First-principles data

compound; space group; system; functional; remark; ⁶⁷Zn principal hyperfine coupling constant (smallest in magnitude) [MHz]; intermediate-magnitude principal value of the ⁶⁷Zn hyperfine tensor [MHz]; largest-magnitude principal value of the ⁶⁷Zn hyperfine tensor [MHz]
InGaZnO4 (IGZO); P2/m; vanadium-on-Ga substitution, Ga and Zn ordered in rows, charge +1, spin 1/2, about Cs symmetry, nucleus: Zn with 4 O at 1.96 to 2.02 Å, 3.25 Å from the atom with the most spin, mean of 2 alike; hybrid DFT (HSE06); the isotropic part lacks core polarization; 5.35; 5.42; 6.14
B4 zinc(II) oxide; -; nearest-neighbor V_Zn–Cu_Zn pair, charge -1, spin 1, about Cs symmetry, nucleus: Zn with 4 O at 1.94 to 1.99 Å, 3.21 Å from the atom with the most spin, mean of 2 alike; hybrid DFT (HSE06); the isotropic part lacks core polarization; -4.33; -5.34; -6.51